| Crystal | Case | Method | Remark | Result |
|---|---|---|---|---|
| bare W(110) | reaction BuPO3H2 → C4H10O3P* + H* (by C-H scission; BuPO3H2 = butylphosphonic acid), 1.13 nm² cell | r2SCAN+rVV10 | - | C-H distance at the transition state (a bond that the reaction breaks) 1.37 Å; lower bound on the transition state's imaginary frequency 904 cm-1 |
| bare Ru(0001) surface | reaction FC6H4NH2 → C6H5FN* + H* (by C-H scission), 1.01 nm² surface unit cell | r2SCAN+rVV10 | - | C-H distance at the transition state (a bond that the reaction breaks) 1.66 Å; lower bound on the transition state's imaginary frequency 936 cm-1; zero-point correction to the transition-state energy (relative to the separated reactants) -0.22 eV |
| otherwise H-covered Si(001)-2×1 with rebonded SB steps | reaction CH3* + H* → CH4(g) (recombinative desorption) at the two atoms of the upper terrace's last dimer (Ge-CH3 and Ge-H), 4.73 nm² cell | r2SCAN+rVV10 | - | C-H distance at the transition state (a bond that the reaction forms) 1.46 Å; Ge-C distance at the transition state (a bond that the reaction breaks) 2.22 Å; Ge-H distance at the transition state (a bond that the reaction breaks) 1.92 Å; lower bound on the transition state's imaginary frequency 1318 cm-1 |
| bare Mo(110) surface | reaction BuSH → C4H9S* + H* (by C-H scission; BuSH = butanethiol), 1.12 nm² surface unit cell | r2SCAN+rVV10 | - | C-H distance at the transition state (a bond that the reaction breaks) 1.44 Å; lower bound on the transition state's imaginary frequency 1048 cm-1 |
| clean C54-TiSi<sub>2</sub>(001) | reaction Hf(OtBu)4 → C16H35HfO4* + H* (by C-H scission; Hf(OtBu)4 = tetrakis(tert-butoxo)hafnium), 1.57 nm² surface unit cell | r2SCAN+rVV10 | the slab has a lower form | C-H distance at the transition state (a bond that the reaction breaks) 1.65 Å; lower bound on the transition state's imaginary frequency 893 cm-1; zero-point correction to the transition-state energy (relative to the separated reactants) -0.11 eV |
| bare Cu(111) surface | reaction BuPO3H2 → C4H10O3P* + H* (by C-H scission; BuPO3H2 = butylphosphonic acid), 1.48 nm² surface unit cell | r2SCAN+rVV10 | - | C-H distance at the transition state (a bond that the reaction breaks) 1.69 Å; lower bound on the transition state's imaginary frequency 973 cm-1 |
| H-terminated GaN(0001)-(2×2) with N adatoms | reaction CH3(g) + H* → CH4(g) (abstraction by a radical) at a surface N adatom, surface cell area 1.05 nm² | r2SCAN+rVV10 | - | C-H distance at the transition state (a bond that the reaction forms) 1.28 Å; N-H distance at the transition state (a bond that the reaction breaks) 1.30 Å; lower bound on the transition state's imaginary frequency 1363 cm-1 |
| bare TiN(100) | reaction SiMe(NMe2)3 → C7H20N3Si* + H* (by C-H scission, on the surface's metal atoms; SiMe(NMe2)3 = tris(dimethylamino)(methyl)silane), 1.16 nm² cell | r2SCAN+rVV10 | - | C-H distance at the transition state (a bond that the reaction breaks) 1.69 Å; lower bound on the transition state's imaginary frequency 982 cm-1 |